Calculated properties

At the rev-vdW-DF2 level, CH3O on Mo(321) with 6.3 preadsorbed I atoms per nm² (1.11 nm² cell) shows a q_Bader(ads) of -0.58 e, a ΔΦ_ads of -0.19 eV and a highest harmonic vibrational frequency of the adsorbate of 3016 cm⁻¹.
At the rev-vdW-DF2 level, adsorbed SiHOC(CH3)(CHC(CH3)(O)) on Ru(10-11) (remark: some starts fell apart, so it may be short-lived) shows a q_Bader(ads) of -0.31 e.